formula  space group  case  theory  result
ordered Mg0.5Zn0.5O  Pmc2_1  Re substitutional on Zn (ReZn), atomically ordered alloy  DFT (r2SCAN)  distance from the Re atom to its nearest neighbour, O (charge 0) 1.86 Å; displacement of the Re atom from the lattice site (charge 0) 0.46 Å
zircon-type ZrSiO4  -  Re substitutional on Si (ReSi)  DFT (r2SCAN)  distance from the Re atom to its nearest neighbour, O (charge +3) 1.72 Å; displacement of the Re atom from the lattice site (charge +3) 0.01 Å; distance from the Re atom to its nearest neighbour, O (charge +2) 1.76 Å; displacement of the Re atom from the lattice site (charge +2) 0.00 Å; distance from the Re atom to its nearest neighbour, O (charge +1) 1.81 Å; displacement of the Re atom from the lattice site (charge +1) 0.01 Å